First-principles data

Cs2Tl3Cl5 in C2/m | optB88-vdW (remark: doubtful: it includes the strain energy of another functional's geometry) | ΔEf -1.6 eV/atom
L21 MnRu2Ga | SOGGA (remark: not the ground state; doubtful: it includes the strain energy of another functional's geometry) | ΔEf -0.2 eV/atom
MnPdPt4 in C2/m | PET-OMat-S (machine-learned potential) (remark: not the ground state) | ΔEf -0.2 eV/atom
Cu2HgSnS2Se2 in Fmm2 | MS-B86bl (remark: doubtful: it includes the strain energy of another functional's geometry) | ΔEf -0.2 eV/atom
ordered MgPbSe1.5Te0.5 in P1 | PET-MAD-S 1.6 (machine-learned potential) | ΔEf -0.9 eV/atom
Zr3Ti2Ir3 in P63/mcm | MACE-MPA-0 (machine-learned potential) | ΔEf -0.8 eV/atom
Mn4Co8Pb3Sb in Pm-3m | GGA-PBEsol | ΔEf 0.1 eV/atom
NaAlSe2 in C2/m | optB88-vdW (remark: doubtful: it includes the strain energy of another functional's geometry) | ΔEf -1.1 eV/atom
U4Ir4TlIn in P4/m | GGA-PBEsol | ΔEf -0.3 eV/atom
ordered Ca3Sn0.25Si0.75O in Im-3m | GGA-PBEsol | ΔEf -1.6 eV/atom
BaAgCuS2 in Cmme | HSE | ΔEf -1.1 eV/atom
TiIrCoSi in F-43m | r²SCAN (remark: not the ground state) | ΔEf -0.8 eV/atom
CoCuPt2NiAl5 in Amm2 | r²SCAN | ΔEf -0.7 eV/atom
Y6ScInN8 in P2/m | r²SCAN | ΔEf -1.8 eV/atom
ZrNbFe2AsP in Pmn21 | SCAN (remark: doubtful: it includes the strain energy of another functional's geometry) | ΔEf -0.7 eV/atom
CuAl2-type Ta2Ni in I4/mcm | HSE (remark: doubtful: it includes the strain energy of another functional's geometry) | ΔEf -0.2 eV/atom
CaY3In8 in R3m | GGA-PBEsol | ΔEf -0.4 eV/atom
ordered K0.5Li0.5NbO3 in R3 | GGA-PBEsol | ΔEf -2.6 eV/atom
YNbN2 in P63/mmc | PET-OMat-S (machine-learned potential) | ΔEf -1.5 eV/atom
CrIr5 in Amm2 | GGA-PBEsol | ΔEf -0.1 eV/atom
Zr2Zn3Al2Sn in F222 | r²SCAN | ΔEf -0.4 eV/atom
SrCa3Ag3Pd in Pmm2 | MACE-MPA-0 (machine-learned potential) | ΔEf -0.4 eV/atom
Co3Zn in R-3m | SevenNet-l3i5 (machine-learned potential) | ΔEf 0.0 eV/atom
ordered Hf0.75Ti0.25Se2 in R-3m | MACE-MPA-0 (machine-learned potential) (remark: doubtful: it includes the strain energy of another functional's geometry) | ΔEf -1.3 eV/atom
Ti2BiSb in P21 | r²SCAN | ΔEf -0.3 eV/atom
Ge5Se6 in C2/m | r2SCAN-L | ΔEf -0.2 eV/atom
Bi2In2Sb2Te9 in C2/m, 2D form, 1L | LDA (remark: doubtful: it includes the strain energy of another functional's geometry) | ΔEf -0.1 eV/atom
Bi4Si3O12 in I-43d | r2SCAN+rVV10 | ΔEf -2.2 eV/atom
HfNb2Te6 in C2/m | HSE06+D3(BJ) (remark: doubtful: it includes the strain energy of another functional's geometry) | ΔEf -0.6 eV/atom
VCoSi in Pnma | r²SCAN | ΔEf -0.6 eV/atom
Sr3HfAl2O9 in P-3m1 | r²SCAN | ΔEf -3.1 eV/atom
HfMoSi in P-62m | GGA-PBEsol | ΔEf -0.7 eV/atom